Formula, Symmetry, Functional, Volume-normalized absorption cross section of a small nanosphere in water (400–700 nm) [μm²/μm³], Volume-normalized absorption cross section of a small nanosphere in water (700–1350 nm) [μm²/μm³]
Ti3Rh2Sn3, P-62m, r2SCAN meta-GGA, 12, 4.0